- monoclinic gallium telluride: r²SCAN electronic permittivity by r2SCAN 8.66 [experimental value: electronic permittivity 6.2]